Computed values

OFR2 run on WSi₂O₆ (C2/c, No. 15), iron dopant on a tungsten site, 1 in 4 finished: total spin magnetic moment of the cell = 4 μB, largest local magnetic moment (spin contribution) = 3.865 μB
TASK run on elpasolite-type FeLiK₂F₆, neutral lithium vacancy, 40-atom cell finished: total spin magnetic moment of the cell = 19 μB, largest local magnetic moment (spin contribution) = 4.361 μB
GAM run on HgCr2O4 (Fd-3m), In substituting for Hg, 1 in 4 (remark: doubtful: the moment doesn't fit the electron count, so bands are partly filled on this k-mesh) finished: total spin magnetic moment of the cell = 24.71 μB, largest local magnetic moment (spin contribution) = 3.106 μB
r²SCAN run on GaMn₂InO₆ (R3, No. 146), nitrogen dopant on an oxygen site (3-fold site), 1 in 24 finished: total spin magnetic moment of the cell = 31 μB, largest local magnetic moment (spin contribution) = 4.096 μB
SOGGA11 run on chalcopyrite CuBS₂, bismuth dopant on a copper site, 1 in 8 (remark: doubtful) finished: total spin magnetic moment of the cell = 0.002 μB
r2SCAN+D3(BJ) run on TlGeSbBr6 (P312), neutral Li interstitial, 27-atom cell finished: total spin magnetic moment of the cell = 1 μB, largest local magnetic moment (spin contribution) = 0.128 μB
LDA run on chalcopyrite CdSiAs₂ (I4̄2d, No. 122), ruthenium dopant on a cadmium site, 1 in 10 (remark: doubtful: the moment doesn't fit the electron count, so bands are partly filled on this k-mesh) finished: total spin magnetic moment of the cell = 1.702 μB, largest local magnetic moment (spin contribution) = 0.806 μB
LDA run on Cd2SnO4 (Pbam), Al substituting for Sn, 1 in 4 finished: total spin magnetic moment of the cell = 1 μB, largest local magnetic moment (spin contribution) = 0.150 μB
r2SCAN+D3(BJ) run on SbBrCl₃ (P1, No. 1), neutral chlorine vacancy (site 4 of 6), 30-atom cell finished: total spin magnetic moment of the cell = 1 μB, largest local magnetic moment (spin contribution) = 0.196 μB
PBEsol+D3 run on Ag₂SrBaSb₂ (P3̄m1, No. 164), neutral antimony vacancy, 24-atom cell (remark: doubtful) finished: total spin magnetic moment of the cell = 0.452 μB, largest local magnetic moment (spin contribution) = 0.059 μB
vdW-DF2 run on MnCu₂SiSe₄ (I4̄2m, No. 121), neutral copper vacancy, 32-atom cell finished: total spin magnetic moment of the cell = 19 μB, largest local magnetic moment (spin contribution) = 4.106 μB
EV93 run on Na2NiFeF7 (Imma), neutral Fe vacancy, 44-atom cell (remark: not the ground state) finished: total spin magnetic moment of the cell = 20 μB, largest local magnetic moment (spin contribution) = 4.155 μB
r2SCAN+rVV10 run on γ2-Al₈Mn₅, silver dopant on a manganese site (next to 6 Al and 6 Mn), 1 in 10 (remark: doubtful) finished: total spin magnetic moment of the cell = 26.62 μB
PBEsol+SOC run on AlB2 (P6/mmm), Cr substituting for Al, 12.5% Cr (remark: doubtful) finished: total spin magnetic moment of the cell = 1.244 μB, largest local magnetic moment (spin contribution) = 1.096 μB
HSE06+D3(BJ) run on InGaSeTe (P63mc), Cd substituting for In, 1 in 8 (remark: doubtful) finished: total spin magnetic moment of the cell = 0.500 μB, largest local magnetic moment (spin contribution) = 0.065 μB
rev-vdW-DF2 run on Ga4Al3P7 (R3), O substituting for P (site 3 of 3), 1 in 21 (remark: doubtful) finished: total spin magnetic moment of the cell = 0.002 μB, largest local magnetic moment (spin contribution) = 0.000 μB
rVV10 run on CdPbSe₂ (R3m, No. 160), antimony dopant on a selenium site (3-fold site), 1 in 14 finished: total spin magnetic moment of the cell = 0.978 μB, largest local magnetic moment (spin contribution) = 0.275 μB
HLE17 run on delafossite InCuO₂, niobium dopant on an indium site, 1 in 7 (remark: doubtful: the moment doesn't fit the electron count, so bands are partly filled on this k-mesh) finished: total spin magnetic moment of the cell = 1.03 μB, largest local magnetic moment (spin contribution) = 0.903 μB
r2SCAN+rVV10 run on K2GeSe3 (P-1), P substituting for Se (site 1 of 3), 1 in 18 finished: total spin magnetic moment of the cell = 1 μB, largest local magnetic moment (spin contribution) = 0.418 μB
r²SCAN run on Ni₈Co₃Fe (P3̄1m, No. 162), gold dopant on a nickel site (next to 3 Fe and 9 Ni), 1 in 24 (remark: doubtful) finished: total spin magnetic moment of the cell = 41.67 μB
HSE run on PtFe₇ (Im3̄m, No. 229), neutral iron vacancy (next to 8 Fe), 32-atom cell finished: total spin magnetic moment of the cell = 82.32 μB, largest local magnetic moment (spin contribution) = 3.248 μB
GGA-PBEsol run on Hf₂MgO₅ (Cmc2₁, No. 36), neutral hydrogen interstitial, 32-atom cell finished: total spin magnetic moment of the cell = 1 μB, largest local magnetic moment (spin contribution) = 0.090 μB
OFR2 run on cubic antiperovskite ZnFe₃C, neutral zinc vacancy, 35-atom cell (remark: doubtful) finished: total spin magnetic moment of the cell = 34.21 μB
GGA-PBEsol run on Fe2IrCo2NiGa2 (P-4m2), Pd substituting for Ni, 1 in 4 (remark: doubtful) finished: total spin magnetic moment of the cell = 35.45 μB
GGA-PBEsol run on AgRhGeS4 (Imma), Sb substituting for S (next to 1 Ag, 1 Ge and 2 Rh), 1 in 16 (remark: doubtful) finished: total spin magnetic moment of the cell = 0.147 μB, largest local magnetic moment (spin contribution) = 0.020 μB
GGA-PBEsol run on NiSeO₃ (Pnma, No. 62), neutral selenium vacancy, 40-atom cell (remark: not the ground state; doubtful: the cell isn't fully relaxed) finished: total spin magnetic moment of the cell = 16.11 μB, largest local magnetic moment (spin contribution) = 1.557 μB
MS1 run on ULi₃O₄ (I4/mmm, No. 139), neutral uranium vacancy, 40-atom cell finished: total spin magnetic moment of the cell = 1 μB, largest local magnetic moment (spin contribution) = 0.373 μB
SCAN run on tetragonal CoMg₂H₅, iron dopant on a cobalt site, 1 in 8 finished: total spin magnetic moment of the cell = 1 μB, largest local magnetic moment (spin contribution) = 0.575 μB
LDA run on VCaNaO₄ (Cmcm, No. 63), molybdenum dopant on a vanadium site, 1 in 4 (remark: doubtful) finished: total spin magnetic moment of the cell = 0.000 μB, largest local magnetic moment (spin contribution) = 0.000 μB
vdW-DF-cx run on MnCs₂Cl₆ (Fm3̄m, No. 225), neutral chlorine vacancy, 36-atom cell finished: total spin magnetic moment of the cell = 13 μB, largest local magnetic moment (spin contribution) = 3.569 μB
r²SCAN run on Al₃InSc₂N₆ (Pmm2, No. 25), zinc dopant on an aluminum site (site 3 of 3), 1 in 12 finished: total spin magnetic moment of the cell = 1 μB, largest local magnetic moment (spin contribution) = 0.170 μB
HSE run on In2Ga5AlP8 (P3m1), neutral P vacancy (site 3 of 8), 48-atom cell finished: total spin magnetic moment of the cell = 1 μB, largest local magnetic moment (spin contribution) = 0.168 μB